CeHoH2I4 in P-6m2 | r2SCAN+rVV10 | average volume per atom 28 Å3/atom
Pd5ZnS in P4/mmm | r²SCAN | Im ε_inter at ħω = 0.5 eV 20 | Im ε_inter at ħω = 0.75 eV 34 | Im ε_inter at ħω = 1 eV 63 | Im ε_inter at ħω = 1.25 eV 54 | Im ε_inter at ħω = 1.5 eV 45 | Im ε_inter at ħω = 2 eV 21
SrCuSi in P63/mmc | r²SCAN | enthalpy of formation -0.4 eV/atom
Ti4C2SbSe in P-6m2 | r²SCAN | bulk modulus K 158 GPa
C20H14O2 in P-1 | r2SCAN+rVV10 | average QTAIM atomic volume of C 10.5 Å³ | average QTAIM atomic volume of H 6.3 Å³ | average QTAIM atomic volume of O 17.7 Å³
ZnAlPSe in R3m | r²SCAN | E above hull 9 meV/atom | atomization energy per atom 3.53 eV/atom | ρ 3.91 g/cm3
BaCaAl4O8 in P-31m | r²SCAN | Al–O nearest-neighbor distance 1.75 Å | Ca–O nearest-neighbor distance 2.39 Å | Ba–O nearest-neighbor distance 2.92 Å
RbNa2MnBr6 in P1 | r2SCAN+U+rVV10 | magnetic polarization J 0.15 T
SrAgZn2Sn in Imm2 | r²SCAN | bulk modulus K 57 GPa
Co5(TeO3)4Cl2 in C2/c | r2SCAN+U+rVV10 | electron effective mass parallel to the layers 12 m_e | density of states effective mass for electrons 9.4 m_e | effective DOS N_c (T = 300 K) 7.2e+20 per cm³ | separation between the lowest conduction band and the next one of the same spin 0.00 eV | effective mass of holes 12 m_e | in-plane m_h* 8.6 m_e
Rb2NpZrO6 in Fm-3m | r2SCAN+U | average volume per atom 15 Å3/atom
ScGa4 in Imma | r²SCAN | C_abs/V of a small sphere in water (400–700 nm) 8.5 μm²/μm³ | C_abs/V of a small sphere in water (700–1350 nm) 2.3 μm²/μm³
BaNiScSe3 in C2/m | r²SCAN | total magnetic moment per atom 0.0 Bohr magnetons per atom
V5W2Mo4 in C2/m | r²SCAN | elastic shear modulus 82.4 GPa | modulus of elasticity 222 GPa | Poisson ratio 0.35 | ρ 10.4 g/cm3 | incompressibility K 245 GPa | universal anisotropy 0.65
Cs2Mg2BiP in P4mm | r2SCAN shifted to the HSE06 gap with spin–orbit coupling | long-wavelength refractive index 2.73 | ion-clamped dielectric constant 7.43 | optical constant n at 589 nm 3.21 | static electronic birefringence 0.079 | birefringence value (Δn) at λ = 589 nm 0.074 | direct optical absorption onset E_onset at 1 μm⁻¹ 1.37 eV
ZnFe2(SeO3)4 in Pc | r2SCAN+U | maximum local spin magnetic moment μ_spin within a sphere 3.99 Bohr magnetons | average spin splitting in the highest 1 eV of occupied states 0.015 eV | mean spin-splitting energy over the first 1 eV of the unoccupied bands 0.011 eV | energy of the most stable non-altermagnetic spin configuration with respect to the most stable altermagnetic one 0.5 meV per magnetic atom
YRh2P2 in P4/nmm | r²SCAN | bulk modulus K 176 GPa
BaAl2GeO6 in C2/c | r2SCAN shifted to the HSE06 gap | n(589 nm) nearly ⊥ bc 1.68 | refractive index n_b at 589 nm 1.69 | index of refraction at 589 nm for light polarized 7° from the c-axis 1.72
HfVBr6 in P-31m | HSE06 | calculated minimum vertical gap between the valence and conduction bands 2.89 eV | calculated band gap in the presence of spin-orbit coupling 2.84 eV
C20H32Cl2MnN4O12 in P-1 | r2SCAN+rVV10 | E(VB) − E(VB−1) in the spin channel of the valence-band maximum 0.25 eV | ΔE to VB top of opposite spin 1.21 eV
Rb3Tl4Cl8 in C2/m | r2SCAN+rVV10 | total magnetic moment per atom 0.0 Bohr magnetons per atom
TaCr3Pt12 in P4/mmm | r²SCAN | occupation n_5d per Ta atom 3.8 | Ta 5d-band center vs. E_F (occupied states) -4.21 eV | occupation n_3d per Cr atom 4.9 | Cr 3d-band center vs. E_F (occupied states) -2.03 eV | occupation n_5d per Pt atom 8.9 | Pt 5d-band center vs. E_F (occupied states) -3.74 eV
GeTa(PO4)3 in R3c | r²SCAN | electric field gradient V_zz at Ge -0.142 ×10²¹ V/m² | Ge-site field-gradient asymmetry parameter 0.00 | Ge quadrupolar coupling constant C_Q (absolute value) 0.673 MHz | highest zero-field quadrupole resonance frequency of the Ge nuclei 0.112 MHz | electric field gradient V_zz at Ta 10.7 ×10²¹ V/m² | Ta-site field-gradient asymmetry parameter 0.00
Ti5P2Te4 in R-3m | r2SCAN+rVV10 | average volume per atom 20 Å3/atom